According to r2SCAN+rVV10, hexagonal niobium nitride (10-11) on cubic lanthanum oxide (110) (remark: this method failed a lab check: work of separation) has a work of separation of 2.52 J/m². According to r2SCAN+rVV10, rhombohedral diyttrium carbide (0001) on β-Mo<sub>2</sub>N(001) has a work of separation of 2.94 J/m², a shortest distance across of 2.51 Å and a contact potential of 0.326 eV. According to r2SCAN+rVV10, Sr-terminated orthorhombic perovskite-type strontium zirconate (010) with a platinum(001) overlayer (remark: this method failed a lab check: a work of adhesion's change between two substrates) has a work of separation of 1.50 J/m², a work of adhesion (at most twice the metal's surface energy) of 1.50 J/m² and a contact angle of 114 degrees. According to r2SCAN+rVV10, cubic Laves phase PrPt<sub>2</sub>(110) on fcc copper(110), lattice match 4 has a work of separation of 3.04 J/m², a shortest distance across of 2.40 Å and a contact potential of -1.25 eV. According to r2SCAN+rVV10, cubic Pd<sub>3</sub>Sn(100) on tetragonal InGaSb<sub>2</sub>(001) [zincblende (100)] (remark: this method failed a lab check: work of separation) has a work of separation of 2.36 J/m². At the r2SCAN+rVV10 level, bcc sodium(100) on tetragonal tungsten disilicide (101), lattice match 2 shows a work of separation of 1.53 J/m², a shortest distance across of 2.90 Å and a contact potential of -2.50 eV. According to r2SCAN+rVV10, Chevrel-phase Mo<sub>3</sub>Te<sub>4</sub>(10-11) on cubic lanthanum hexaboride (111) has a work of separation of 0.685 J/m², a shortest distance across of 2.38 Å and a contact potential of 1.11 eV. At the r2SCAN+rVV10 level, rhombohedral bismuth(0001) on fcc rhodium(111) shows a work of separation of 1.80 J/m², a shortest distance across of 2.76 Å and a contact potential of -0.919 eV. At the r2SCAN+rVV10 level, hexagonal aluminum diboride (10-12) on orthorhombic AuSn<sub>4</sub>(010) shows a work of separation of 1.45 J/m², a shortest distance across of 2.24 Å and a contact potential of 0.0157 eV. According to r2SCAN+rVV10, trigonal CaMg<sub>2</sub>Bi<sub>2</sub>(10-11) on trigonal tellurium(10-10) has a work of separation of 0.444 J/m², a shortest distance across of 2.80 Å and an interface dipole of -0.990 eV. According to r2SCAN+rVV10, bcc lithium(111) on delafossite PtCoO<sub>2</sub>(0001), lattice match 2 has a work of separation of 5.27 J/m², a shortest distance across of 1.90 Å and a contact potential of -4.98 eV. At the r2SCAN+rVV10 level, rhombohedral SrSn<sub>2</sub>As<sub>2</sub>(0001) on tetragonal molybdenum dioxide (100), lattice match 2 shows a work of separation of 0.391 J/m², a shortest distance across of 2.72 Å and a contact potential of -2.40 eV. According to r2SCAN+rVV10, rock-salt thorium monoselenide (100) on orthorhombic magnesium tetraboride (001) (remark: this method failed a lab check: work of separation) has a work of separation of 2.19 J/m². According to r2SCAN+rVV10, delafossite PtCoO<sub>2</sub>(01-12) on orthorhombic LaOS(110) (remark: this method failed a lab check: work of separation) has a work of separation of 1.19 J/m². At the r2SCAN+rVV10 level, hexagonal magnesium(10-11) on hexagonal Ru<sub>7</sub>B<sub>3</sub>(10-10) shows a work of separation of 3.49 J/m², a shortest distance across of 2.48 Å and a contact potential of -0.980 eV. According to r2SCAN+rVV10, cubic HoTl(100) on cubic sodium chloride (100) (remark: this method failed a lab check: work of separation) has a work of separation of 0.468 J/m². At the r2SCAN+rVV10 level, cubic strontium oxide (100) on rhombohedral KPrO<sub>2</sub>(10-14) shows a work of separation of 1.48 J/m², a shortest distance across of 2.46 Å and an interface dipole of 0.0176 eV. At the r2SCAN+rVV10 level, P42/nmc HfO2(100) on P-31m CaSb2O6(10-12) shows a work of separation of 1.84 J/m², a shortest distance across of 1.99 Å and an interface dipole of -0.638 eV. According to r2SCAN+rVV10, Fd-3m Ge(111) on Pnma YCuS2(001) has a work of separation of 0.789 J/m², a shortest distance across of 2.32 Å and an interface dipole of 0.00967 eV. At the r2SCAN+rVV10 level, orthorhombic barium iodide (100) on cubic hafnium oxide (110) shows a work of separation of 0.401 J/m², a shortest distance across of 3.06 Å and an interface dipole of -0.398 eV. According to r2SCAN+rVV10, hexagonal beryllium(0001) on tetragonal yttrium disilicide (001), lattice match 2 has a work of separation of 1.87 J/m², a shortest distance across of 2.18 Å and a contact potential of 0.844 eV. According to r2SCAN+rVV10, tetragonal Mn<sub>2</sub>Au(001) on cubic gallium nitride (100) (remark: this method failed a lab check: work of separation) has a work of separation of 4.11 J/m². According to r2SCAN+rVV10, fcc gold(111) on tetragonal calcium molybdate (112) (remark: this method failed a lab check: work of separation) has a work of separation of 0.483 J/m². At the r2SCAN+rVV10 level, hexagonal niobium diboride (10-11) on γ′-Cu<sub>3</sub>Al(021), lattice match 2 shows a work of separation of 2.91 J/m², a shortest distance across of 2.08 Å and a contact potential of -0.368 eV. According to r2SCAN+rVV10, P63mc ZnO(10-10) on F-43m SiC(111)B has a work of separation of 3.58 J/m², a shortest distance across of 1.66 Å and an interface dipole of -0.921 eV. At the r2SCAN+rVV10 level, α-SrTa<sub>2</sub>O<sub>6</sub>(100) on cubic gallium arsenide (110) shows a work of separation of 0.929 J/m², a shortest distance across of 2.02 Å and an interface dipole of -1.72 eV. At the r2SCAN+rVV10 level, orthorhombic Ru<sub>5</sub>Si<sub>3</sub>(010) on tantalum nitride (10-11) [P-6m2], lattice match 2 shows a work of separation of 4.83 J/m², a shortest distance across of 2.08 Å and a contact potential of 0.222 eV. At the r2SCAN+rVV10 level, cubic rubidium hexachloroplumbate (110) on cubic indium phosphide (110) shows a work of separation of 0.935 J/m², a shortest distance across of 2.09 Å and an interface dipole of 0.586 eV. According to r2SCAN+rVV10, Pmmn CuTe(001) on Fm-3m Cu(111), fit 4 has a work of separation of 1.07 J/m², a shortest distance across of 2.57 Å and a contact potential of -0.251 eV. According to r2SCAN+rVV10, 413 MAX phase AlTi<sub>4</sub>N<sub>3</sub>(0001) on A15 trichromium silicide (111) has a work of separation of 4.90 J/m², a shortest distance across of 2.38 Å and a contact potential of 0.717 eV. At the r2SCAN+rVV10 level, ε-GaSe(0001) on monoclinic PbTi<sub>3</sub>O<sub>7</sub>(001) shows a work of separation of 0.451 J/m², a shortest distance across of 2.92 Å and an interface dipole of -0.682 eV. According to r2SCAN+rVV10, fcc nickel(100) on cubic calcium oxide (100) (remark: this method failed a lab check: work of separation) has a work of separation of 1.44 J/m².